Computed values

Q: What does DFT-PBEsol give for the Mg-Ga compound MgGa (space group P-6m2)?
A: The electronic density of states near the Fermi level (within about 0.2 eV) is 0.368 states/eV per atom and the avg. Fermi velocity v_F is 12.26 10⁵ m/s.

Q: What does HSE12s give for Sr3Au4Cu2 (space group C2/m)?
A: The electronic density of states near the Fermi level (within about 0.2 eV) is 0.328 states/eV per atom.

Task: estimate the DFT-HSE06 result for the Ti-Rh-Al compound TiRh4Al5 (space group P4/mmm).
Answer: electronic density of states near the Fermi level (within about 0.2 eV) 0.241 states/eV per atom

Q: What does DFT-PBEsol give for the (100) face of Ru-Ir-Co compound Ru2Ir3Co2 (space group C2/m) (13.0 Å film)?
A: The electronic density of states near the Fermi level (within about 0.2 eV) is 1.278 states/eV per atom, the spin polarization P close to the Fermi level is -8.98 % and the max. atomic spin moment m_s is 1.653 μ_B.